DFT results

rhombohedral CRu4 (R-3m, No. 166) by r²SCAN → density 11.53 g/cm³, energy above competing phases 90 meV/atom, cohesive energy 6.47 eV/atom, states at Fermi level 0.61 per eV per atom
CaLuV2O6 (P21) by r2SCAN+U → volume 10.9 Å³ per atom